The reaction C6H13* + H2 → C6H14 + H* at a full inhibitor layer of hexanethiol (bound by HexSH → C6H13* + S* + ½ H2; 2.6 per nm²) on bare Mo(110) (1.54 nm² cell) was studied in optB88-vdW//r2SCAN+rVV10 (remark: r2SCAN+rVV10 missed its lab check on layers' densities and losses), where its reaction barrier from the adsorbed state equals 0.32 eV, its ΔETS (vs. separated reactants) equals 0.20 eV, its greatest barrier out of a local minimum on the reaction path equals 0.97 eV, its reaction energy from the separated reactants to the adsorbed products equals -0.86 eV, its overall reaction energy, separated reactants to separated products equals -0.02 eV and its by-product desorption energy equals 0.84 eV.
Within PBE0-D3(BJ) on r2SCAN+rVV10 geometries, the reaction Si-O + NH3 → Si-NH2 + H-O of one molecule with one Si-O bond in amorphous Si40O70 (SiOₓ, x = 1.75) (for a representative 1.63 Å Si–O bond, attacked Si coordinated by 3 O and 1 Si, leaving O by 2 Si, Si–O–Si angle 147°) (remark: barely checked against measurements; the glass is a bond-switching model; other bonds change too; probably about 0.2 eV too low, to judge by coupled cluster on molecules; includes the molecule's move from another atom, where it may react more easily; the attacked bond doesn't fully break) is found to have a barrier to reaction from the molecule's energetically most favourable state beside the bond of 2.03 eV.
The reaction Si2H6(g) + H* → SiH3* + SiH4(g) (exchange with a surface group; the molecule's Si atom gives one of its own H atoms to the leaving group, and takes the surface's) at a surface Ge atom next to Si on H-passivated Si(001)-(2×1) (2.36 nm² supercell) was studied in HSE06-D3(BJ)//r2SCAN+rVV10 (remark: not checked against measurements; a higher saddle may lie on the way), where its energy barrier measured from the adsorbed state equals 1.95 eV, its relative energy of the transition state (zero = separated reactants) equals 1.42 eV, its reverse reaction barrier measured from an intermediate equals 2.24 eV and its effective energy barrier including the desorption step (largest climb from any state to any later state) equals 1.95 eV.
The reaction N-H* + HfCp(OMe)3 → N-Hf(C5H5)(OMe)2* + MeOH (HfCp(OMe)3 = (cyclopentadienyl)trimethoxohafnium) on a-Si3N4 surface bearing 4.3 NH2 groups and 4.3 NH groups per nm² (surface cell area 1.16 nm²) was studied in HSE06-D3(BJ)//r2SCAN+rVV10 (remark: r2SCAN+rVV10 missed its lab check on barriers; its edge-sharing tetrahedra may be unusually reactive; one patch of a glass that a learned potential made; the slab has a lower form), where its reaction barrier from the adsorbed state equals 0.72 eV and its ΔETS (vs. separated reactants) equals -0.64 eV.
The reaction O-H* + HfCp2Cl2 → O-Hf(C5H5)Cl2* + CpH (HfCp2Cl2 = dichlorobis(cyclopentadienyl)hafnium) on hydroxylated monoclinic ZrO2(-111) facet bearing 4.5 bridging OH groups per square nanometer (surface cell area 1.33 nm²) was studied in optB88-vdW//r2SCAN+rVV10 (remark: r2SCAN+rVV10 missed its lab check on barriers; a higher saddle may lie on the way; a lower path may exist; includes a rearrangement of the surface; other bonds change too), where its reaction barrier from the adsorbed state equals 1.15 eV.
Within HSE06-D3(BJ)//r2SCAN+rVV10, the reaction In(CH3)3(g) → In(CH3)2* + CH3* (dissociative adsorption; In(CH3)2 goes to the N atom and CH3 to the Al atom) at two bonded surface atoms (bare Al and bare N) on clean AlN (11-20) (1.07 nm² supercell) (remark: r2SCAN+rVV10 missed its lab check on barriers; a lower path may exist; the saddle covers only part of the step) is found to have an energy barrier measured from the adsorbed state of 0.36 eV and a relative energy of the transition state (zero = separated reactants) of -2.16 eV.
The etch step (*Si)2(*SiH)GeF + HF(g) → (*Si)2GeF2 + *SiH2 (HF breaking the Ge-Si dimer bond; Ge in place of the reacting Si atom) on Si(100)-(2×1), with one H on each dimer atom (1.18 nm² cell) was studied in HSE06-D3(BJ)//r2SCAN+rVV10 (remark: r2SCAN+rVV10 missed its lab check on barriers), where its energy barrier from the adsorbed state equals 1.62 eV, its apparent activation barrier relative to the separated reactants equals 1.22 eV and its backward reaction barrier equals 1.74 eV.
The reaction F* + H* → HF(g) (recombinative desorption) at an atom of a step's edge and the lower terrace's nearest (Si-F and C-H) on 4H-SiC(000-1) with bilayer-height steps and H termination away from the reaction site (2.62 nm² supercell) was studied in HSE06-D3(BJ)//r2SCAN+rVV10 (remark: r2SCAN+rVV10 missed its lab check on barriers; a state with two lone dangling bonds may have a lower, spin-polarized form; the saddle may be that of another motion), where its barrier height equals 4.77 eV, its reverse barrier from the adsorbed products equals 0.02 eV and its effective energy barrier including the desorption step (largest climb from any state to any later state) equals 5.11 eV.
The reaction O-H* + Hf(MeCp)2Me2 → O-Hf(MeCp)2Me* + CH4 (Hf(MeCp)2Me2 = dimethylbis(methylcyclopentadienyl)hafnium) on amorphous HfO2 with 6.7 OH per nm² (1.19 nm² cell) was studied in ωB97M-V//r2SCAN+rVV10 (remark: r2SCAN+rVV10 missed its lab check on barriers; a higher saddle may lie on the way; an approximate top, which may be no true saddle; crowded by its periodic images; one patch of a glass that a learned potential made), where its reaction barrier from the adsorbed state equals 1.12 eV.
The reaction MoOF4 → MoOF3* + F* on clean platinum (111) surface (surface cell area 1.07 nm²) was studied in optB88-vdW//r2SCAN+rVV10 (remark: r2SCAN+rVV10 missed its lab check on barriers; its electronic state is in doubt), where its reaction barrier from the adsorbed state equals 0.94 eV and its ΔETS (vs. separated reactants) equals 0.41 eV.
Within HSE06-D3(BJ)//r2SCAN+rVV10, the reaction O-H* + HfCpCl3 → O-HfCl3* + CpH (HfCpCl3 = trichloro(cyclopentadienyl)hafnium) on amorphous TiO2 with 4.1 OH per nm² (1.46 nm² cell) (remark: r2SCAN+rVV10 missed its lab check on barriers; one patch of a glass that a learned potential made) is found to have a reaction barrier from the adsorbed state of 1.21 eV and a ΔETS (vs. separated reactants) of -0.81 eV.
The reaction SnCl4 → SnCl3* + Cl* (opening one of the surface's Si-O bonds) on SiO2 (amorphous, dried, strained exposed Si, 1.4 free OH/nm²) (surface cell area 1.45 nm²) was studied in r2SCAN+rVV10 (remark: this method missed its lab check on barriers; an unconfirmed saddle; one patch of a glass that a learned potential made; the slab has a lower form), where its reaction barrier from the adsorbed state equals 0.61 eV and its ΔETS (vs. separated reactants) equals -0.28 eV.
The reaction BCl2* → BCl* + Cl* (decomposition of an adsorbed fragment; the group's Cl moves to a surface Ge atom that is two bonds from its site, and its B atom bonds to a surface Ge atom that is two bonds from its site) at the two atoms of one dimer (Ge-BCl2 and Ge-Cl) on clean Ge(001)-(2×1) apart from the reaction site (2.56 nm² supercell) was studied in r2SCAN+rVV10 (remark: this method missed its lab check on barriers), where its barrier height equals 1.23 eV and its backward reaction barrier equals 0.59 eV.
The reaction InCp → In* + C5H5* (InCp = (cyclopentadienyl)indium) on pristine TiN(100) (surface cell area 1.16 nm²) was studied in r2SCAN+rVV10 (remark: this method missed its lab check on barriers; a lower path may exist; its electronic state is in doubt), where its reaction barrier from the adsorbed state equals 0.38 eV.
Within HSE06-D3(BJ)//r2SCAN+rVV10, the reaction CH3* + H* → CH4(g) (recombinative desorption) at a threefold atom at the trench's edge and the dimer atom that it bears (Ga-CH3 and As-H) on otherwise clean GaAs(001)-β2(2×4) surface (2.55 nm² supercell) (remark: r2SCAN+rVV10 missed its lab check on barriers; a higher saddle may lie on the way; the surface rearranged as it relaxed) is found to have a barrier height of 1.84 eV and a reverse barrier from the adsorbed products of 1.98 eV.
The reaction H2S(g) → SH* + H* (dissociative adsorption; SH goes to the In atom and H to the P atom) at two bonded surface atoms (bare In and bare P) on bare InP(110) (cell area 1.47 nm²) was studied in RPBE//r2SCAN+rVV10 (remark: r2SCAN+rVV10 missed its lab check on barriers), where its reaction barrier with respect to the adsorbed initial state equals 0.78 eV, its transition state energy ETS referenced to the non-interacting reactants equals 0.46 eV and its ΔE‡_rev equals 1.06 eV.